| formula | case | method | remark | result |
|---|---|---|---|---|
| freestanding Hf0.5Zr0.5O2 membrane with (100) faces and 6 cation layers, derived from the polar oIII polymorph (Pca2_1) | polarization along the c axis, alternating Hf/Zr layers, coverage of 2 NH3 per 26 Å² on each surface | r2SCAN+rVV10 | not checked against measurements | avg. NH3–cation bond length (NH3 bound to 1 cation, positive polar face) 2.45 angstrom; mean Bader charge of NH3 ligands bound to 1 cation on the face at the positive end of the polarization 0.02 e; mean cation–O bond length for 2-coordinate O on the positively polarized surface 2.04 angstrom; average q_Bader of O bound to 2 cations (P+ face) -1.31 e; mean cation–O bond length for 3-coordinate O on the positively polarized surface 2.10 angstrom; average q_Bader of O bound to 3 cations (P+ face) -1.32 e |
| unsupported slab model of β-Ga2O3(100) built from 6 cation layers of the C2/m crystal | hkl for a 12.2 × 3.0 × 5.8 Å cell, 2×1 in-plane cell, +1 NH3 per face per 35 Å² | r2SCAN+rVV10 | not checked against measurements | mean cation–NH3 bond distance for 1-fold coordinated NH3 at the surface 2.12 angstrom; mean Bader charge of surface μ_1-NH3 0.11 e; mean cation–O bond length for 3-coordinate O at the surface 1.96 angstrom; mean net Bader charge of surface O coordinated to 3 metal atoms -1.30 e |
| unsupported ultrathin film of rutile-phase TiO2 (P42/mnm) consisting of 10 cation planes parallel to (001) | 2×2 slab, coverage of 2 NH3 per 84 Å² on each face | r2SCAN+rVV10 | not checked against measurements | mean cation–NH3 bond distance for 1-fold coordinated NH3 at the surface 2.21 angstrom; mean Bader charge of surface μ_1-NH3 0.09 e; bond length averaged over surface oxygen atoms attached to 1 cation 1.71 angstrom; average net Bader charge of O with 1 cation neighbor at the surface -1.12 e; mean cation–O bond length for 2-coordinate O at the surface 1.85 angstrom; mean net Bader charge of surface O coordinated to 2 metal atoms -1.13 e |